Computed values

Compound & Symmetry & System & Functional & Remark & Result \\
\hline
CuAlSeTe(010) surface & #9 & 16.3 Å film & HISS & - & computed E_g^dir 2.817 eV \\
BaCuAs(110) surface & #109 & 9.4 Å film & HISS & - & computed E_g^dir 1.271 eV \\
Ge₃SeTe₂(112̄0) surface & #156 & 8.2 Å film & DFT (PBEsol) & - & computed E_g^dir 0.716 eV \\
alpha-dirubidium telluride(001) surface & #62 & 10.9 Å film & r2SCAN meta-GGA & - & computed E_g^dir 2.098 eV \\
GeBiTe₃ & #162 & - & rMS-RPBEl & - & computed E_g^dir 0.433 eV \\
TaGaOCl₄ & #5 & freestanding sheet, 2 layers & HSE06 hybrid DFT & - & computed E_g^dir 3.095 eV; directional harmonic mean hole mass ⟨1/m_h*⟩⁻¹ 0.647 mₑ \\
MgIn₂Po₄(101) surface & #121 & 5.7 Å film & HISS & - & computed E_g^dir 2.127 eV \\
Ba₂MgF₆ & #164 & - & HSE06 hybrid DFT & - & computed E_g^dir 9.730 eV \\
MgSbSe2Br & C2/m & (100) surface, 13.0 Å film & HSE06 hybrid DFT & - & computed E_g^dir 1.699 eV \\
Cs2PtF4Cl2 & I4/mmm & (100) surface, 3.5 Å film & HSE12 & - & computed E_g^dir 4.420 eV \\
RbGeF2Cl & P21/m & (010) surface, 18.0 Å film & r2SCAN-L & - & computed E_g^dir 3.822 eV \\
SrBi₂O₆(112̄0) surface & #162 & 5.6 Å film & HSE06@PBE & - & computed E_g^dir 2.468 eV \\
RuNbO₄(100) surface & #113 & 9.6 Å film & r2SCAN+D3(BJ) & doubtful: the gap is so narrow that the bands may be crossed or inverted & computed E_g^dir 0.070 eV \\
In5GaP6 & C2 & (100) surface, 18.5 Å film & r2SCAN+D3(BJ) & - & computed E_g^dir 1.445 eV \\
B3PAsSb & Cm & (010) surface, 6.8 Å film & HISS+SOC & - & computed E_g^dir 1.826 eV \\
CuGaTe2 & - & (110) film, about 8 Å thick, with S for the outermost Te & SCAN & - & computed E_g^dir 1.159 eV \\